formula, space group, functional, result
K3UF7, "I41/a, No. 88", r²SCAN+U, occupation n_3p per K atom 6.0; DOS-weighted average of E − E_VBM over occupied K 3p states -12.91 eV; occupation n_6d per U atom 1.2; DOS-weighted average of E − E_VBM over occupied U 6d states -5.42 eV; occupation n_5f per U atom 2.6; DOS-weighted average of E − E_VBM over occupied U 5f states -1.10 eV
ZrSnF6, P2/c, r²SCAN+rVV10, occupation n_2p per F atom 5.6; DOS-weighted average of E − E_VBM over occupied F 2p states -4.01 eV
Ho4RuBr5, "P42/nnm, No. 134", r²SCAN+rVV10, occupation n_5d per Ho atom 1.8; DOS-weighted average of E − E_VBM over occupied Ho 5d states -2.87 eV; occupation n_4d per Ru atom 7.3; DOS-weighted average of E − E_VBM over occupied Ru 4d states -2.18 eV; occupation n_4p per Br atom 5.3; DOS-weighted average of E − E_VBM over occupied Br 4p states -5.61 eV
Sr3Pd2, "P4/mbm, No. 127", r²SCAN, occupation n_4d per Pd atom 9.7; EF-referenced center of mass of the occupied Pd 4d partial DOS -2.51 eV
TlGd2Cu3S5, "Cmcm, No. 63", r²SCAN, occupation n_3d per Cu atom 9.7; DOS-weighted average of E − E_VBM over occupied Cu 3d states -1.95 eV; occupation n_3p per S atom 4.8; DOS-weighted average of E − E_VBM over occupied S 3p states -3.33 eV
La5Sn3O, "P63/mcm, No. 193", r²SCAN, occupation n_5d per La atom 1.9; EF-referenced center of mass of the occupied La 5d partial DOS -1.96 eV; occupation n_4f per La atom 0.1; EF-referenced center of mass of the occupied La 4f partial DOS -1.58 eV; occupation n_5s per Sn atom 1.4; EF-referenced center of mass of the occupied Sn 5s partial DOS -6.93 eV
La3SnTe2, "C2/c, No. 15", r²SCAN+rVV10, occupation n_5p per Sn atom 3.0; EF-referenced center of mass of the occupied Sn 5p partial DOS -1.45 eV; occupation n_5s per Te atom 1.6; EF-referenced center of mass of the occupied Te 5s partial DOS -12.02 eV; occupation n_5p per Te atom 4.4; EF-referenced center of mass of the occupied Te 5p partial DOS -3.75 eV
SrScPuO6, "P-31c, No. 163", r²SCAN+U, occupation n_2p per O atom 4.7; DOS-weighted average of E − E_VBM over occupied O 2p states -1.99 eV